Simulation summary

Compound & System & Method & Remark & Core-level Al 2p3/2 binding-energy shift (relative to the substrate's own line) [eV] \\
\hline
AlN(0001) with 3/4 ML of F (1 ML = one per top-layer Al atom) & surface Al atom (bonded to 3 N, and to C of the adsorbate; 1.7 Å below the adsorbate-free surface's top heavy atom) beside intact adsorbed AlMe2Cl, coverage 1.00 per nm² & PBEsol ΔSCF on r2SCAN+rVV10 geometries & its lab check passed, but had no case like this; the slab has an unscreened polarization field; the slab's own field lowers the top's lines by roughly 0.55 eV against the substrate's; at best metastable, as a reacted form is lower; a bond of the surface opens & 0.02 \\